optB88-vdW//rev-vdW-DF2 gives RuOF3* dissociation to RuOF2* + F* at the (0001) surface of ruthenium (remark: the same calculation in rev-vdW-DF2 missed its lab check) an intrinsic activation energy of the surface step, from the adsorbed reactant of 0.37 eV. RPBE//r2SCAN+rVV10 gives the reaction SiHCl(g) + H* → SiH2Cl* (insertion in a surface bond) at a surface C atom at a step's edge on H-covered 4H-SiC(0001) surface with steps one bilayer high (in-plane supercell area 2.62 nm²) (remark: not checked against measurements) a forward reaction barrier from the adsorbed state of 1.67 eV, an apparent barrier referenced to separated reactants of 1.50 eV and an activation energy of the reverse reaction of 2.51 eV. rev-vdW-DF2 predicts that CH3N(CH3)CH2C adsorbed on Al/Ni-terminated NiAl(110) has a shortest C–Ni bond length between adsorbate and surface of 1.96 Å, a shortest C–Al bond length between adsorbate and surface of 2.03 Å, a shortest N–Al bond length between adsorbate and surface of 2.14 Å, a C-C bond length of the adsorbed species of 1.52 Å and a r_max(C–N), adsorbate-internal bonds of 1.52 Å. harmonic transition-state theory on rev-vdW-DF2 predicts that the step c-[CH(CH3)CH2CH2CH2CH2](ad) → c-[C(CH3)CH2CH2CH2CH2](ad) + H(ad) on the Si-terminated (011) facet of PtSi (b < a < c) (remark: this method missed its lab check on barriers; further bonds break past the saddle) has a log10(kf/s⁻¹) at 200 °C of 3.5, a log10(kf/s⁻¹) at 300 °C of 5.1, a log10(kf/s⁻¹) at 400 °C of 6.1, a log10 of the reverse rate constant in s⁻¹ at 300 °C, per site at unit coverages of -3.0 and a log10 of the reaction probability per gas-surface collision at 300 °C of -7.1. HSE06 hybrid DFT predicts that Sb on Zn's site in wurtzite ZnO (P63mc) (charge +3) has a nearest-neighbor Sb–O distance (4 O atoms) of 1.89 Å and a Sb–O stretching force constant for the 4 nearest O neighbors of 23.4 eV/Å². LAK on r2SCAN geometries predicts that a Ga atom (bonded to 5 O; 3.84 Å from the defect) at interstitial H (charge -1; as a hydroxyl; nearest metals Zn at 2.4 Å, Zn at 2.4 Å, Ga at 2.5 Å, In at 2.9 Å and Ga at 2.9 Å) in amorphous InGaZnO4 of low density (5.53 g/cm³) (remark: such values missed their lab check; a learned potential made the glass; metals trap two of the electrons, and in HSE06 such forms are almost never as stable as charge +1; includes a lasting rearrangement of the glass) has a nuclear quadrupole coupling constant C_Q of ⁷¹Ga of 12.8 MHz. ωB97M-V//ωB97X-D3(BJ) gives gaseous WH5⁻ (anion of: tungsten pentahydride) a ground-state multiplicity of 3. scalar-relativistic LDA gives an isolated system of one neutral cobalt atom and one neutral thallium atom (collision: head-on, energy: CM frame, electronic state: lowest found) (remark: not checked against measurements) a r_min(E = 300 eV) of 0.888 Å, a r_min(E = 1000 eV) of 0.660 Å and a r_min(E = 3000 eV) of 0.4832 Å.